{"formula": "BaSrAgB2S6", "sg": "Cm", "xc": "DFT (PBEsol)", "enthalpy of formation [eV atom⁻¹]": -1.0}
{"formula": "RuCo4Si5", "sg": "Cmmm", "xc": "DFT (PBEsol)", "enthalpy of formation [eV atom⁻¹]": -0.5}
{"formula": "DyBiV2O8", "sg": "I-4m2", "xc": "DFT (r2SCAN)", "average volume per atom [Å3/atom]": 14}
{"formula": "Hf2Ni2AlSb", "sg": "I-42d", "xc": "DSH", "theoretical band gap [eV]": 0.3}
{"formula": "Fe3Ni4Al", "sg": "I4/mmm", "xc": "DFT (r2SCAN)", "average volume per atom [Å3/atom]": 11}
{"formula": "ordered Rb0.5K0.5PtO2(010) slab", "sg": "Amm2", "case": "11.8 Å thin film", "xc": "DFT (LDA)", "average DOS within approximately ±0.2 eV of the Fermi level [states/eV per atom]": 0.540}
{"formula": "Ir2P3N", "sg": "P21", "xc": "TPSS", "remark": "doubtful: it includes the strain energy of another functional's geometry", "enthalpy of formation [eV atom⁻¹]": -0.2}
{"formula": "Nb3MnS6", "sg": "P6322", "xc": "hybrid DFT (HSE06)", "highest spin moment of any atom [μB]": 4.407}
{"formula": "Nb3Au", "sg": "Pm-3n", "case": "Li substituting for Nb, 1 in 24", "xc": "r2SCAN+SOC", "remark": "doubtful: it includes the strain energy of another functional's geometry", "ΔE_sub [eV]": 0.5}
{"formula": "L12 ZrAl3", "sg": "Pm-3m", "case": "Ta substituting for Zr, 1 in 8", "xc": "DFT (PBEsol)", "remark": "doubtful", "ΔE_sub [eV]": 1.4}
{"formula": "ordered Sc0.5In0.5N", "sg": "C2/c", "case": "neutral N(i), simulation box of 32 atoms", "xc": "DFT (r2SCAN)", "theoretical widest band gap in the vicinity of the Fermi level [eV]": 0.878, "theoretical energy gap between occupied and unoccupied states [eV]": 0.219}
{"formula": "ordered In0.25Ga0.75Te0.25Se0.5S0.25", "sg": "Pm", "xc": "HSE06+D3(BJ)", "theoretical band gap [eV]": 1.5}